Hf2C (space group P-31m, no. 162); r2SCAN (remark: without LO-TO splitting); highest zone-center phonon: 554 cm⁻¹
Hg2Cd2SeTe3 (space group Pmm2, no. 25); PET-OMat-S (machine-learned potential); formation energy: -0.33 eV per atom
SnB2O3H2 (space group P31m, no. 157), on the lattice of SnB2O3F2; r2SCAN+rVV10 (remark: without LO-TO splitting); highest zone-center phonon: 2316 cm⁻¹
Al2Ga3TlSb6 (space group P3m1, no. 156); PBEsol; volume: 30.0 Å³ per atom
HfCaP (space group P4/nmm, no. 129); PBEsol; phonon-limited resistivity at 300 K: 21.6 μΩ cm
GeSi8C (space group R3m, no. 160); HSE12; density of states within about 0.2 eV of the Fermi level: 0.016 states/eV per atom
AuCd2AlSe4 (space group I-42m); r2SCAN; hole mass (harmonic mean over directions): 0.311 m_e
SrScTe3 (space group C2/m); r2SCAN (remark: doubtful); hole mass (harmonic mean over directions): 0.548 m_e